LaScAl2O6 (P4/mmm) by DFT-PBE => volume 10 Å³/atom
Ti3SiO8 (P2/m), -3.6% biaxial strain in the (001) plane, other dimensions held by DFT-PBE => calculated band gap 1.8 eV
Ta3SnSe6 (#193) by DFT-PBEsol => density 8.098 g/cm³, mean distance to the nearest neighbour 2.617 Å, lattice constant a 5.964 Å, lattice constant c 15.12 Å, mean distance from the Se site to its 3 nearest neighbours 2.589 Å
Ti2VC3 (#71), biaxially strained by +1% in the (100) plane by GFN1-xTB (tight binding) => energy relative to the unstrained cell 2.530 meV/atom, mean in-plane stress, positive in tension 4.458 GPa
NaLiNb2O6 (R3), +1.5% biaxial strain in the (11-20) plane, other dimensions held by DFT-PBEsol => mean distance to the nearest neighbour 1.956 Å, shortest distance from Nb to its first shell of neighbours 1.878 Å, longest distance from Nb to its first shell of neighbours 2.160 Å
ordered Sn0.5Ge0.5O2 (#65) by DFT-PBE => lattice constant a 6.526 Å, lattice constant b 6.643 Å, lattice constant c 3.084 Å, density 6.343 g/cm³, mean distance to the nearest neighbour 1.951 Å, shortest distance from Sn to its first shell of neighbours 2.051 Å
KLaSn2O6 (#123), biaxially strained by +1.6% in the (001) plane by mBJ => calculated band gap 2.6 eV
1T-HfSe2 (#164), under +3.6% shear between [11-20] and [0001] by PBE+D3(BJ) (remark: doubtful: the gap is so narrow that the bands may be inverted) => hole mass (harmonic mean over directions) 0.304 m_e